## amorphous InGaZnO₄ (a-InGaZnO₄), O atom (neighbours In at 2.07 Å (which has 5 O), Zn at 2.08 Å (4 O), In at 2.12 Å (5 O); 2.0 Å from the defect) at an O vacancy holding one H (charge -1; as H on metal; the missing O was bonded to 3 In and 1 Zn; nearest metals Zn at 1.5 Å, Zn at 1.7 Å, Zn at 1.8 Å, Zn at 2.4 Å and Zn at 3.2 Å)
LAK on r2SCAN geometries results
remark: such values missed their lab check; a learned potential made the glass; metals trap two of the electrons, and in HSE06 such forms are almost never as stable as charge +1; includes a lasting rearrangement of the glass; the sign means little, as η is near 1
quadrupole coupling C_Q of ¹⁷O: -2.17 MHz
field-gradient asymmetry η: 0.83